ScSbSe2Te (R3m), neutral tellurium-on-selenium antisite defect (next to 6 Sb), 30 atoms per supercell, pure elements as reference by PBE+D3(BJ) -> formation energy 0.6 eV
ordered NbS1.5Te0.5 (Pmn2_1), neutral hydrogen interstitial defect, 24 atoms per supercell, pure elements as reference by PBE+D3(BJ) -> formation energy -0.5 eV
NaLaNi4Si2 (sodium lanthanum nickel silicide) (P-6m2), neutral native lanthanum interstitial, 32 atoms per supercell, pure elements as reference by MACE-MPA-0 (machine-learned potential) -> formation energy -2.2 eV
Hf3GeO8 (P-43m), neutral oxygen vacancy defect (4-fold site), 24 atoms per supercell, pure elements as reference by WC -> formation energy 4.2 eV
CaHfNi2C2 (calcium hafnium nickel carbide) (P-4m2), neutral nickel-on-carbon antisite defect, 24 atoms per supercell, pure elements as reference by r²SCAN -> formation energy 3.2 eV
Nb2CSn MAX phase (P6_3/mmc), neutral tin vacancy defect, 32 atoms per supercell, pure elements as reference by r2SCAN+rVV10 (remark: doubtful: it includes the strain energy of another functional's geometry) -> formation energy 1.5 eV
ordered In0.2Ga0.8P (Cm), neutral phosphorus vacancy defect (site 3 of 5), 30 atoms per supercell, pure elements as reference by PBE (remark: doubtful: it includes the strain energy of another functional's geometry) -> formation energy 2.9 eV
Zr2CN (P4/nmm), neutral nitrogen vacancy defect, 32 atoms per supercell, pure elements as reference by LDA (remark: doubtful: it includes the strain energy of another functional's geometry) -> formation energy 4.2 eV